Calculated properties

| compound | space group | theory | density of states within about 0.4 eV of the Fermi energy [states/eV per atom] |
|---|---|---|---|
| h-TiAl2 | - | DFT (LDA) | 0.491 |
| LiAg2Ga | Fm-3m, cubic | DFT-PBE | 0.290 |